Computed values

[r²SCAN+rVV10] Si(110), with one H on each top Si atom, gain peak (mostly the symmetric C-H stretch of CH3 bonded to Si) in the infrared difference spectrum (after less before, reacting groups only, field normal to the surface, 20 cm-1 line width) of the step Si-H* + SiMe3(NMe2) → Si-SiMe3* + HNMe2, 1.3 nm² cell (remark: the product may have lower forms): ν̃_harm = 3011 cm-1
[rev-vdW-DF2] SiO2 (amorphous, surface OH: 4.1 nm⁻²), band of the C-C stretch of CH3 bonded to C (mixed with the N-C stretch of CH3 bonded to N; one mode per cell) at the reacting site before the step O-H* + O-Hf(NEtMe)3* → (O)2Hf(NEtMe)2* + HNEtMe (earlier: Hf(NEtMe)4 binds at O-H and loses NEtMe as HNEtMe), 1.5 nm² cell (remark: such values missed their lab check in r2SCAN+rVV10; one small patch, and a learned potential made the glass): ν̃_harm = 1013 cm-1
[RPBE at r²SCAN's lattice] wurtzite zinc(II) oxide in P63mc, No. 186, Mg_Zn center, charge 0, C3v symmetry, local vibrational mode: the 2nd highest of 2, in a phonon gap (remark: its lab check passed, but had no case like this): ν_harm = 305 cm-1
[DFT (PBEsol)] otherwise H-covered Ge(001)-2×1, with its top layer of Si, band of the rock of SiH2 bonded to two Ge (one mode per cell) at the reacting site before the step Cl* + H* → HCl(g) (with both atoms from the first of two neighbouring top atoms that aren't dimerised (SiH-Cl and SiH-H); each site atom also has an outer H), 2.6 nm² cell: ν̃_harm = 355 cm-1
[HSE06 hybrid DFT] 2H-molybdenum(IV) sulfide in P63/mmc, No. 194, (Nb_Mo–N_S) defect complex, 2H polytype, at the measured lattice, charge 0, Cs symmetry, local vibrational mode: the highest of 4: ν_harm = 625 cm-1
[ωB97X-D3(BJ)] gaseous Zr(O)H⁺, singlet, cation of: hydridooxozirconium: harmonic wavenumber of normal mode 1 of 3 in order of increasing frequency = 581 cm-1, harmonic wavenumber of normal mode 2 of 3 in order of increasing frequency = 1089 cm-1, harmonic wavenumber of normal mode 3 of 3 in order of increasing frequency = 1834 cm-1
[RPBE at r²SCAN's lattice] wurtzite aluminium nitride in P63mc, No. 186, (H_i–B_Al) defect complex, charge -1, Cs symmetry, local vibrational mode: the 2nd highest of 5, a bend or wag of H across its bond to B: ν_harm = 1641 cm-1
[HSE06 at r²SCAN's lattice] beta-Si3N4 in P63/m, N on Si's site, charge +2, Cs symmetry, local vibrational mode: the 2nd highest of 4 (remark: may lie within the host's longitudinal optical band): ν_harm = 1195 cm-1
[r²SCAN+rVV10] H-covered 3C-SiC(001)-2×1, loss peak (mostly the Si-H stretch of SiH bonded to two C and Si) in the infrared difference spectrum (after less before, reacting groups only, field normal to the surface, 20 cm-1 line width) of the step CH3(g) + H* → CH4(g) (at a surface Si atom), 1.5 nm² cell (remark: the product may have lower forms): ν̃_harm = 2209 cm-1
[ωB97X-D3(BJ)] gaseous CoS2, name: cobalt disulfide (remark: a ground state's spin is unsure): harmonic wavenumber of normal mode 1 of 4 in order of increasing frequency = 82 cm-1, harmonic wavenumber of normal mode 2 of 4 in order of increasing frequency = 121 cm-1, harmonic wavenumber of normal mode 3 of 4 in order of increasing frequency = 350 cm-1, harmonic wavenumber of normal mode 4 of 4 in order of increasing frequency = 422 cm-1
[ωB97X-D3(BJ)] gaseous AsHCl2⁺, doublet, cation of: dichloroarsine: harmonic wavenumber of normal mode 1 of 6 in order of increasing frequency = 164 cm-1, harmonic wavenumber of normal mode 2 of 6 in order of increasing frequency = 486 cm-1, harmonic wavenumber of normal mode 3 of 6 in order of increasing frequency = 518 cm-1, harmonic wavenumber of normal mode 4 of 6 in order of increasing frequency = 606 cm-1, harmonic wavenumber of normal mode 5 of 6 in order of increasing frequency = 735 cm-1, harmonic wavenumber of normal mode 6 of 6 in order of increasing frequency = 2231 cm-1
[HSE06 at r²SCAN's lattice] monoclinic HfO2 in P21/c, Ti on Hf's site next to interstitial H, charge +1, C1 symmetry, local vibrational mode: the highest of 2, mainly a stretch of O-H: ν_harm = 3673 cm-1
[r2SCAN meta-GGA] zinc-blende boron nitride, N_i center, charge -1, D2d symmetry, local vibrational mode: the highest of 2, mainly a stretch of N-N: ν_harm = 1668 cm-1, harmonic LVM frequency (defect nitrogen as ¹⁵N instead of ¹⁴N) = 1642 cm-1, harmonic vibrational wavenumber after ¹⁴N → ¹⁵N isotopic substitution of one N atom 1.31 Å from the defect's N = 1642 cm-1
[ωB97X-D3(BJ)] gaseous GeBr2, name: dibromogermylene: harmonic wavenumber of normal mode 1 of 3 in order of increasing frequency = 108 cm-1, harmonic wavenumber of normal mode 2 of 3 in order of increasing frequency = 298 cm-1, harmonic wavenumber of normal mode 3 of 3 in order of increasing frequency = 309 cm-1
[RPBE at r²SCAN's lattice] zinc-blende indium(III) phosphide, (Vac_In–Si_In) defect complex, charge -2, Cs symmetry, local vibrational mode: the 2nd highest of 6 found about its light atoms (remark: further local modes may be missing): harmonic wavenumber for a supercell of 64 lattice sites with single-k-point sampling = 397 cm-1
[ωB97X-D3(BJ)] gaseous TaClBr⁺, triplet, cation of: bromochlorotantalum: harmonic wavenumber of normal mode 1 of 3 in order of increasing frequency = 76 cm-1, harmonic wavenumber of normal mode 2 of 3 in order of increasing frequency = 324 cm-1, harmonic wavenumber of normal mode 3 of 3 in order of increasing frequency = 468 cm-1
[PBEsol at r²SCAN's lattice] B1 magnesia, (Ti_Mg–B_Mg) defect complex, charge +2, C1 but nearly Cs symmetry, local vibrational mode: the 3rd highest of 4, mostly of atoms other than the defect's B (remark: its lab check passed, but had no case like this): ν_harm = 843 cm-1
[rev-vdW-DF2] hydroxylated α-Al2O3(0001) (15.3 bridging OH/nm²), band of the rock of CH3 bonded to Si (the 3rd highest in wavenumber of 3 such; one mode per cell) at the reacting site after the step O-H* + SiMe3Cl → O-SiMe3* + HCl, 1.4 nm² cell (remark: such values missed their lab check in r2SCAN+rVV10; the product may have lower forms): ν̃_harm = 658 cm-1
[r²SCAN+rVV10] hydroxylated monoclinic ZrO2(-111) (bridging OH density 4.5 nm⁻²), band of the bend of OH bonded to two Zr (the lower in wavenumber of 2 such; 3 modes per cell), 1.3 nm² cell (remark: such values missed their lab check in r2SCAN+rVV10): harmonic vibrational frequency (intensity-weighted average) = 713 cm-1, harmonic freq. (deuterated, H → D) = 527 cm-1
[ωB97X-D3(BJ)] gaseous ScF2⁻, singlet, anion of: scandium difluoride: harmonic wavenumber of normal mode 1 of 3 in order of increasing frequency = 132 cm-1, harmonic wavenumber of normal mode 2 of 3 in order of increasing frequency = 558 cm-1, harmonic wavenumber of normal mode 3 of 3 in order of increasing frequency = 618 cm-1
[ωB97X-D3(BJ)] gaseous SbH2I, name: dihydridoiodoantimony: harmonic wavenumber of normal mode 1 of 6 in order of increasing frequency = 224 cm-1, harmonic wavenumber of normal mode 2 of 6 in order of increasing frequency = 597 cm-1, harmonic wavenumber of normal mode 3 of 6 in order of increasing frequency = 616 cm-1, harmonic wavenumber of normal mode 4 of 6 in order of increasing frequency = 864 cm-1, harmonic wavenumber of normal mode 5 of 6 in order of increasing frequency = 2014 cm-1, harmonic wavenumber of normal mode 6 of 6 in order of increasing frequency = 2018 cm-1
[ωB97X-D3(BJ)] gaseous TiFCl, name: chlorofluorotitanium: harmonic wavenumber of normal mode 1 of 3 in order of increasing frequency = 80 cm-1, harmonic wavenumber of normal mode 2 of 3 in order of increasing frequency = 406 cm-1, harmonic wavenumber of normal mode 3 of 3 in order of increasing frequency = 684 cm-1
[ωB97X-D3(BJ)] gaseous Nb(O)H⁻, quartet, anion of: hydridooxoniobium (remark: a ground state's spin is unsure): harmonic wavenumber of normal mode 1 of 3 in order of increasing frequency = 449 cm-1, harmonic wavenumber of normal mode 2 of 3 in order of increasing frequency = 951 cm-1, harmonic wavenumber of normal mode 3 of 3 in order of increasing frequency = 1418 cm-1
[rev-vdW-DF2] adsorbate-free Ru(0001), band of the Ru-N stretch of NH bonded to C and Ru (one mode per cell) at the reacting site after the step aniline → NHPh* + H* (aniline dissociates at a bond to H), 1.0 nm² cell (remark: such values missed their lab check in r2SCAN+rVV10; the product may have lower forms): ν̃_harm = 345 cm-1